Computed values

DFT-HSE06 predicts that the (100) surface of Zn4CdS3Se2 (I-4m2, no. 119) (5.9-Å-thick slab) has an electron affinity of 3.41 eV. DFT-PBEsol predicts that the (001) surface of Sr2NF (strontium nitride fluoride) (Fd-3m, no. 227) (13.2-Å-thick slab) has an electron affinity of 1.52 eV. DFT-HSE06 predicts that the (001) surface of MoRh2O6 (P42/mnm, no. 136) (13.5-Å-thick slab) (remark: doubtful) has an electron affinity of 3.70 eV. DFT (LDA) gives the (010) surface of CsHS2O7 (P-1, no. 2) (7.6-Å-thick slab) an electron affinity of 2.58 eV. DFT-HSE06 gives the (001) surface of Ca2GeS4 (Fddd, no. 70) (11.3-Å-thick slab) an electron affinity of 3.51 eV. DFT-HSE06 predicts that the (10-10) surface of BaCoO2 (P3121) (6.6 Å film) has an electron affinity of 1.51 eV. HSEsol predicts that the (11-20) surface of SnPb2S2Te (P-3m1, no. 164) (4.3-Å-thick slab) has an electron affinity of 3.22 eV. rMS-RPBEl gives the (10-11) surface of In2Te3 (indium sesquitelluride) (R-3c, no. 167) (9.2-Å-thick slab) an electron affinity of 4.73 eV. DFT-HSE06 gives the (100) surface of Zn3Cd2S2Se3 (Imm2, no. 44) (8.0-Å-thick slab) an electron affinity of 3.73 eV. MGGAC gives the (100) surface of PtTi2Si2 (P4/mbm, no. 127) (6.2-Å-thick slab) an electron affinity of 4.10 eV. DFT-PBEsol predicts that the (100) surface of GaIn2AsSb2 (I-4m2, no. 119) (11.0-Å-thick slab) has an electron affinity of 4.10 eV. SCAN+rVV10 gives the (11-20) surface of LaRbS2 (R-3m, no. 166) (4.3-Å-thick slab) an electron affinity of 1.63 eV. HISS gives a neutral Mn-on-Ca antisite in a sheet of Ca2MnI6 (36-atom cell) an electron affinity of 2.67 eV. DFT-r2SCAN predicts that a 2D sheet of GaIn2TeSe2 (remark: doubtful) has an electron affinity of 3.97 eV. EV93 predicts that the (010) surface of ordered AlP0.8Sb0.2 (Cm, no. 8) (4.0-Å-thick slab) has an electron affinity of 3.28 eV. BLYP predicts that the (010) surface of Hg5BeTe6 (Cm, no. 8) (6.7-Å-thick slab) has an electron affinity of 3.81 eV. DFT-HSE06 gives the (010) surface of Mg6SSe5 (C2/m, no. 12) (17.2-Å-thick slab) an electron affinity of 3.44 eV. DFT-r2SCAN gives the (11-20) surface of Rb2MgFeH6 (P-3m1) (11.9 Å film) an electron affinity of 1.41 eV. DFT-HSE06 predicts that a sheet of WMo2Se6 has an electron affinity of 3.55 eV. DFT-r2SCAN gives the (10-11) surface of SnInBr3 (R-3, no. 148) (12.8-Å-thick slab) an electron affinity of 3.36 eV. vdW-DF-cx gives a (001) surface slab of BiLaO4 (~10 Å thick, indexed on the ordered crystal's axes) an electron affinity of 5.25 eV. r²SCAN+rVV10 gives a 2D sheet of Li2HOCl (P4mm, no. 99) (1 layer thick) (remark: doubtful) an electron affinity of 4.56 eV. DFT-r2SCAN predicts that the (110) surface of CsPbI3 (Cmcm) (9.0 Å film) has an electron affinity of 2.96 eV. TASK gives the (100) surface of AlInPAs (Pmm2, no. 25) (10.2-Å-thick slab) an electron affinity of 3.74 eV.